First-principles data

[GGA-PBEsol] GaAl3P2As2 [Pm], +1.6% uniaxial strain along [001] (remark: doubtful): static dielectric constant ε0 = 12
[GGA-PBEsol] InO₃Y [R32, rhombohedral], keeping the YScO₃ lattice: static dielectric constant ε0 = 13; vs experiment: unstrained InO3Y (hexagonal, P63cm): static permittivity = 10 (298 K, impedance analysis)
[DFT-LDA] MgBe2As2 [P-3m1]: static dielectric constant ε0 = 18
[GGA-PBEsol] rutile HfO2 [P42/mnm], +0.8% biaxial strain in the (001) plane: static dielectric constant ε0 = 27; vs experiment: unstrained HfO2 (phase not stated): static permittivity = 25 (298 K)